Computed values

With HSE06, we obtain for Hf on Ga's site in zinc-blende GaAs in F-43m (charge +1) (remark: from a small supercell, whose images affect the defect strongly) a distance between Hf and its 4 nearest As neighbours of 2.57 Å and a stretching force constant between hafnium and each of its 4 nearest arsenic atoms of 8.8 eV/Å².